Formula & Space group & Case & Method & Remark & Result \\
\hline
ScBi2FeO6 & R-3, #148 & - & DFT-PBEsol & doubtful: the cells may be in different spin or electronic states, so their differences needn't come from the stated change & magnetic moment per atom 0.50 μ_B/atom \\
MnFe2Pt2Pd5 & P4mm, #99 & - & DFT-PBEsol & - & V/N 14.1 A^3/atom \\
MnNi6Ga & P4/mmm, #123 & - & SevenNet-0 (machine-learned potential) & - & softest optical mode frequency at q = 0 (negative if unstable) 118.5 1/cm \\
LiS2 & Pa-3, #205 & - & DFT-PBEsol & - & V/N 17.5 A^3/atom \\
Ni3InSnS2 & R-3m, #166 & (0001) plane strained biaxially by -1.5% & DFT-PBEsol & - & V/N 15.3 A^3/atom \\
Mg2AuAlTe4 & I-42m & - & GW (G0W0 from r2SCAN) & - & calculated direct band gap 2.353 eV \\
Mn4Co2PbSi & P-4m2, #115 & - & DFT-r2SCAN & doubtful: it includes the strain energy of another functional's geometry & formation energy 0.15 eV/atom \\
C4H12Sb10S8 & P-1 & at 2 GPa & HSE06+D3 & - & density 4.051 g/cm3; avg. NN distance r_NN 1.807 Å \\
Sc6SnGeS4 & C2/m, #12 & - & DFT-r2SCAN & - & mean density of states in a window of roughly ±0.4 eV centred on E_F 0.504 states/eV per atom \\
CsMnVF6 & P312 & - & DFT-PBEsol & - & largest local magnetic moment (spin contribution) 4.528 μB \\
Hf2TiGe2 & P4/mbm & - & DFT-HSE06 & - & mean density of states in a window of roughly ±0.2 eV centred on E_F 0.546 states/eV per atom \\
BiAsS3 & R3m & on the lattice of BiAsSe3 & HISS+SOC & - & calculated band gap 1.12 eV \\